Calculations on the (110) surface of LaZnAl (space group C2/m) (3.9 Å film) with r2SCAN+SOC yield a work function of 3.2 eV.

With HSE06, we obtain for the (110) surface of tetragonal GeP (space group I4mm) (10.0 Å film) a work function of 4.3 eV.

Calculations on the (11-20) surface of InGeGaTe3 (space group P3m1) (8.4 Å film) with PBEsol yield a work function of 4.5 eV.

With optB86b-vdW, we obtain for a (001) film of WAl (about 12 Å thick ({100} on the underlying cubic axes), with Cu for the outermost Al) a work function of 4.8 eV.

Calculations on the (10-10) face of U<sub>2</sub>Co<sub>3</sub>Si (space group P6<sub>3</sub>/mmc, No. 194) (8.7 Å slab) with PBEsol+SOC yield a work function of 3.6 eV.

Calculations on the (110) surface of CaMgAuIn (space group C2/m) (4.1 Å film) with rMS-RPBEl yield a work function of 2.8 eV.

With r²SCAN, we obtain for the (10-10) surface of La2Cu3Ga6 (space group P-62m) (13.1 Å film) (remark: doubtful: the cells may differ in a second way, such as a distortion that only some of them made, so their differences needn't come from the stated change) a work function of 3.5 eV.

Calculations on the (100) face of BaAu<sub>2</sub>BiSb (space group P4/nmm, No. 129) (7.4 Å slab) with r2SCAN+rVV10 yield a work function of 4.0 eV.

Calculations on the (100) face of Ti<sub>3</sub>Au<sub>4</sub>Al (space group I4/mmm, No. 139) (4.4 Å slab) with PBEsol+SOC yield a work function of 4.4 eV.

With HISS+SOC, we obtain for the (11-20) face of LaAlSi<sub>2</sub> (space group P-3m1, No. 164) (6.2 Å slab) a work function of 3.9 eV.

With LDA, we obtain for the (100) face of Sr<sub>2</sub>In<sub>3</sub>Bi<sub>2</sub> (space group C2/m, No. 12) (11.2 Å slab) a work function of 3.6 eV.

With r2SCAN+rVV10, we obtain for the (10-10) face of UOs<sub>2</sub> (space group P6<sub>3</sub>/mmc, No. 194) (14.0 Å slab) a work function of 4.1 eV.